With MACE-MPA-0 (machine-learned potential), we obtain for Ta4WRu [P4/mmm] an elastic modulus C44 of 90.00 GPa, a ν_VRH of 0.354, an aggregate compressional wave velocity VP of 4.999 km s⁻¹, a S-wave velocity of the polycrystalline material of 2.377 km s⁻¹ and a Debye temperature from elastic constants of 309.3 K.

With MACE-MPA-0 (machine-learned potential), we obtain for Pd2AgZn [P4/mmm] an elastic modulus C44 of 68.49 GPa, a ν_VRH of 0.338, an aggregate compressional wave velocity VP of 4.162 km s⁻¹, a S-wave velocity of the polycrystalline material of 2.059 km s⁻¹ and a Debye temperature from elastic constants of 275.5 K.

With PET-OMat-S (machine-learned potential), we obtain for SrNiCuGe [P63mc] an elastic modulus C44 of 14.09 GPa, a max. Γ phonon freq. (computed cell) of 236.5 cm^-1, a ν_VRH of 0.295, an aggregate compressional wave velocity VP of 4.134 km s⁻¹, a S-wave velocity of the polycrystalline material of 2.229 km s⁻¹ and a Debye temperature from elastic constants of 272.4 K.

Calculations on Nb5RuSi2 [P-4m2] with MACE-MPA-0 (machine-learned potential) yield an elastic modulus C44 of 64.99 GPa, a max. Γ phonon freq. (computed cell) of 308.8 cm^-1, a ν_VRH of 0.318, an aggregate compressional wave velocity VP of 6.346 km s⁻¹, a S-wave velocity of the polycrystalline material of 3.277 km s⁻¹ and a Debye temperature from elastic constants of 432.0 K.

As measured, CdS (P63mc) has a C44 of 14.7 GPa (hexagonal, single crystal, 293 K, ultrasonic), a Poisson's ratio of 0.38, a longitudinal speed of sound of 4.5 km/s (single crystal, 300 K, piezoelectrically active mode), a transverse speed of sound of 1.84 km/s (wurtzite) and a Debye temperature of 219 K. Calculations on wurtzite CdS [P63mc] with Stillinger-Weber (force field) yield an elastic modulus C44 of 39.02 GPa, a ν_VRH of 0.222, an aggregate compressional wave velocity VP of 4.915 km s⁻¹, a S-wave velocity of the polycrystalline material of 2.939 km s⁻¹ and a Debye temperature from elastic constants of 331.9 K.

Calculations on HfCo4Zn [F-43m] with PBEsol yield an elastic modulus C44 of 87.67 GPa, a max. Γ phonon freq. (computed cell) of 386.3 cm^-1, a maximum local spin moment of 0.786 μ_B, a ν_VRH of 0.330, an aggregate compressional wave velocity VP of 5.300 km s⁻¹ and a S-wave velocity of the polycrystalline material of 2.669 km s⁻¹.

Calculations on ZrNiCuAl [P-3m1] with PET-OMat-S (machine-learned potential) yield an elastic modulus C44 of 58.55 GPa, a ν_VRH of 0.298, an aggregate compressional wave velocity VP of 5.700 km s⁻¹, a S-wave velocity of the polycrystalline material of 3.057 km s⁻¹ and a Debye temperature from elastic constants of 411.5 K.

With PET-OMAD-S (machine-learned potential), we obtain for MgZnC2N4 [R-3m] (1 + 1 superlattice) an elastic modulus C44 of 2.45 GPa and a ν_VRH of 0.404.

Calculations on Ta2Nb2C3 [R-3m] (superlattice, 2/2 stacking) with PET-OMat-S (machine-learned potential) yield an elastic modulus C44 of 108.8 GPa, a max. Γ phonon freq. (computed cell) of 675.9 cm^-1, a ν_VRH of 0.277, an aggregate compressional wave velocity VP of 6.293 km s⁻¹, a S-wave velocity of the polycrystalline material of 3.496 km s⁻¹ and a Debye temperature from elastic constants of 498.8 K.

Calculations on NaCuMnTe2 [P3m1] with PBEsol yield an elastic modulus C44 of 10.90 GPa, a maximum local spin moment of 4.091 μ_B, a ν_VRH of 0.318, an aggregate compressional wave velocity VP of 3.118 km s⁻¹, a S-wave velocity of the polycrystalline material of 1.609 km s⁻¹ and a Debye temperature from elastic constants of 184.4 K.

Calculations on KInO2 [P63/mmc] with SevenNet-0 (machine-learned potential) yield an elastic modulus C44 of 27.03 GPa, a ν_VRH of 0.297, an aggregate compressional wave velocity VP of 5.175 km s⁻¹, a S-wave velocity of the polycrystalline material of 2.778 km s⁻¹ and a Debye temperature from elastic constants of 373.5 K.

Calculations on TiRh4Zn2Al [P4/mmm] with PET-MAD-S 1.6 (machine-learned potential) yield an elastic modulus C44 of 102.6 GPa, a ν_VRH of 0.279, an aggregate compressional wave velocity VP of 5.640 km s⁻¹, a S-wave velocity of the polycrystalline material of 3.124 km s⁻¹ and a Debye temperature from elastic constants of 433.9 K.

With PET-MAD-S 1.6 (machine-learned potential), we obtain for Au4In4BiSb [P-3m1] (superlattice, 1/1 stacking) an elastic modulus C44 of 12.86 GPa, a ν_VRH of 0.426, an aggregate compressional wave velocity VP of 2.734 km s⁻¹, a S-wave velocity of the polycrystalline material of 0.980 km s⁻¹ and a Debye temperature from elastic constants of 114.4 K.

Calculations on Zr2Ti2Mn3Rh [P4/mmm] (4 + 4 superlattice) with PET-OMat-S (machine-learned potential) (remark: doubtful: it relaxed to a cell whose proportions differ from the given one's by over 8%) yield an elastic modulus C44 of 39.46 GPa, a ν_VRH of 0.341, an aggregate compressional wave velocity VP of 5.413 km s⁻¹, a S-wave velocity of the polycrystalline material of 2.662 km s⁻¹ and a Debye temperature from elastic constants of 359.6 K.

Calculations on LaScAg2Cd2P4 [P3m1] (superlattice, 1/1 stacking) with PET-OMat-S (machine-learned potential) yield an elastic modulus C44 of 31.24 GPa, a ν_VRH of 0.293, an aggregate compressional wave velocity VP of 4.570 km s⁻¹, a S-wave velocity of the polycrystalline material of 2.471 km s⁻¹ and a Debye temperature from elastic constants of 297.0 K.

Calculations on NbS2H [R3m] with r2SCAN+D3(BJ) yield an elastic modulus C44 of 14.17 GPa and a ν_VRH of 0.237.

Calculations on Na2SrS2 [P-3m1] with PET-OMat-S (machine-learned potential) yield an elastic modulus C44 of 25.71 GPa, a max. Γ phonon freq. (computed cell) of 225.1 cm^-1, a ν_VRH of 0.241, an aggregate compressional wave velocity VP of 5.010 km s⁻¹, a S-wave velocity of the polycrystalline material of 2.927 km s⁻¹ and a Debye temperature from elastic constants of 330.0 K.

Calculations on ScCo2Al2 [I4/mmm] with PET-OMat-S (machine-learned potential) yield an elastic modulus C44 of 24.16 GPa, a max. Γ phonon freq. (computed cell) of 410.1 cm^-1, a ν_VRH of 0.365, an aggregate compressional wave velocity VP of 5.779 km s⁻¹, a S-wave velocity of the polycrystalline material of 2.667 km s⁻¹ and a Debye temperature from elastic constants of 359.5 K.

Calculations on AgGaSeS [P-4m2] (superlattice, 2/2 stacking) with SevenNet-0+D3(BJ) (machine-learned potential) yield an elastic modulus C44 of 14.83 GPa, a ν_VRH of 0.387, an aggregate compressional wave velocity VP of 3.876 km s⁻¹, a S-wave velocity of the polycrystalline material of 1.664 km s⁻¹ and a Debye temperature from elastic constants of 197.5 K.

With PET-OMat-S (machine-learned potential), we obtain for Zr2Fe3W [R-3m] an elastic modulus C44 of 50.52 GPa, a max. Γ phonon freq. (computed cell) of 314.2 cm^-1, a ν_VRH of 0.330, an aggregate compressional wave velocity VP of 4.953 km s⁻¹, a S-wave velocity of the polycrystalline material of 2.494 km s⁻¹ and a Debye temperature from elastic constants of 336.6 K.

With HSE06, we obtain for Heusler FeCo2Ge [Fm-3m] an elastic modulus C44 of 137.0 GPa, a maximum local spin moment of 3.309 μ_B, a ν_VRH of 0.273, an aggregate compressional wave velocity VP of 6.213 km s⁻¹, a S-wave velocity of the polycrystalline material of 3.473 km s⁻¹ and a Debye temperature from elastic constants of 507.2 K.

With PET-OMat-S (machine-learned potential), we obtain for TlAgS [P4/nmm] an elastic modulus C44 of 3.30 GPa, a max. Γ phonon freq. (computed cell) of 219.7 cm^-1 and a ν_VRH of 0.377.

Calculations on BaCuSb [P63/mmc] with PBEsol yield an elastic modulus C44 of 31.22 GPa, a ν_VRH of 0.241, an aggregate compressional wave velocity VP of 3.810 km s⁻¹, a S-wave velocity of the polycrystalline material of 2.224 km s⁻¹ and a Debye temperature from elastic constants of 241.7 K.

Calculations on Sc4Te2SeS [R3m] (superlattice, 1/1 stacking) with PET-OMAD-S (machine-learned potential) yield an elastic modulus C44 of 61.70 GPa, a ν_VRH of 0.240, an aggregate compressional wave velocity VP of 5.221 km s⁻¹, a S-wave velocity of the polycrystalline material of 3.053 km s⁻¹ and a Debye temperature from elastic constants of 364.6 K.

With MACE-MPA-0 (machine-learned potential), we obtain for HfRuSi [P-6m2] an elastic modulus C44 of 59.50 GPa, a max. Γ phonon freq. (computed cell) of 284.7 cm^-1, a ν_VRH of 0.384, an aggregate compressional wave velocity VP of 4.517 km s⁻¹, a S-wave velocity of the polycrystalline material of 1.958 km s⁻¹ and a Debye temperature from elastic constants of 261.1 K.

Experiment gives InP (F-43m) a microindentation hardness of 540 kgf/mm². Experiment gives InP (zincblende, F-43m) a Poisson's ratio of 0.369 (300 K, stress and strain within {111} plane; derived from measured elastic constants, ultrasonic wave velocity), a longitudinal speed of sound of 5.13 km/s (300 K), a transverse speed of sound of 3.1 km/s (300 K) and a Debye temperature of 424 K (200 K, calorimetric). With r²SCAN, we obtain for wurtzite InP [P63mc] an elastic modulus C44 of 28.51 GPa, a ν_VRH of 0.284, a calculated Vickers hardness (empirical relation) of 5.171 GPa, an aggregate compressional wave velocity VP of 4.910 km s⁻¹, a S-wave velocity of the polycrystalline material of 2.699 km s⁻¹ and a Debye temperature from elastic constants of 303.3 K.

With EAM (force field), we obtain for Ta4FeCo [I422] an elastic modulus C44 of 52.36 GPa, a ν_VRH of 0.356, an aggregate compressional wave velocity VP of 3.881 km s⁻¹, a S-wave velocity of the polycrystalline material of 1.833 km s⁻¹ and a Debye temperature from elastic constants of 245.2 K.

Experiment gives GeS2 (amorphous) a Debye temperature of 170 K (low-temperature limit). Calculations on GeS2 [I-42d] with MACE-MPA-0 (machine-learned potential) yield an elastic modulus C44 of 21.31 GPa, a ν_VRH of 0.232, an aggregate compressional wave velocity VP of 3.747 km s⁻¹, a S-wave velocity of the polycrystalline material of 2.213 km s⁻¹ and a Debye temperature from elastic constants of 248.6 K.